First-principles data

formula; space group; functional; result
BiGe4Te5; Immm, #71; r2SCAN+rVV10; "ε″ (interband, 3 eV) 8.9; ε″ (interband, 5 eV) 1.4"
SrZn2GaAl; Imm2, #44; r2SCAN; "ε″ (interband, 3 eV) 15; ε″ (interband, 5 eV) 4.7"
HfZrBi; Pnma, #62; r2SCAN; "ε″ (interband, 0.5 eV) 55; ε″ (interband, 0.75 eV) 42; ε″ (interband, 1 eV) 27; ε″ (interband, 1.25 eV) 24; ε″ (interband, 1.5 eV) 22; ε″ (interband, 2 eV) 20"
Mg2Au3Al; Cmmm, #65; r2SCAN; "ε″ (interband, 3 eV) 4.5; ε″ (interband, 5 eV) 2.6"